{"formula": "BaSrAu4Ag2Zn4", "sg": "C2/m", "xc": "PBEsol", "E_form [eV/atom]": -0.39}
{"formula": "Zr3CuZn2", "sg": "P4mm", "xc": "HSE06", "remark": "doubtful: it includes the strain energy of another functional's geometry", "E_form [eV/atom]": -0.16}
{"formula": "MgZn2Sb2", "sg": "P-3m1", "xc": "RPA@r2SCAN", "E_form [eV/atom]": -0.23}
{"formula": "Mg3Zn3S5Se", "sg": "P3m1", "xc": "r2SCAN", "E_form [eV/atom]": -1.29}
{"formula": "Cu4Al", "sg": "C2/m", "xc": "MS2", "remark": "doubtful: it includes the strain energy of another functional's geometry", "E_form [eV/atom]": -0.17}
{"formula": "Hf2MoN3", "sg": "Immm", "xc": "LDA", "remark": "doubtful: it includes the strain energy of another functional's geometry", "E_form [eV/atom]": -1.68}
{"formula": "Cs2La2ZnCdSe6", "sg": "Amm2", "xc": "r2SCAN", "E_form [eV/atom]": -1.68}
{"formula": "SnGeSi4", "sg": "P3m1", "xc": "HSE06", "remark": "doubtful: it includes the strain energy of another functional's geometry", "E_form [eV/atom]": 0.11}
{"formula": "Ir6Cu3MgZn2", "sg": "Cmm2", "xc": "PET-OMAD-S (machine-learned potential)", "E_form [eV/atom]": -0.06}
{"formula": "Ba3CaTa2O9", "sg": "P-3m1", "xc": "OFR2", "E_form [eV/atom]": -3.18}
{"formula": "Ba2Pt2SnSbGe4", "sg": "Amm2", "xc": "LAK", "remark": "doubtful: it includes the strain energy of another functional's geometry", "E_form [eV/atom]": -0.59}
{"formula": "Hg2Sn2BiAs3", "sg": "C2", "xc": "HSE06", "remark": "doubtful: it includes the strain energy of another functional's geometry", "E_form [eV/atom]": -0.02}